{"compound": "InGaZnO4 (R3m) with Ta on 6.25% of the Zn sites (7.7×10²⁰ cm⁻³)", "system": "crystal with Ga and Zn in separate layers, periodic array of neutral dopants, at the undoped r2SCAN lattice, site symmetry m", "method": "DFT-r2SCAN", "remark": "not checked against measurements", "lattice strain along c if the cell were freed [%]": 0.942, "lattice strain perpendicular to c if the cell were freed [%]": 0.317, "linear lattice strain per dopant density [Å³]": 6.85, "calculated change in the band gap from the dopants' lattice strain alone [eV]": -0.071}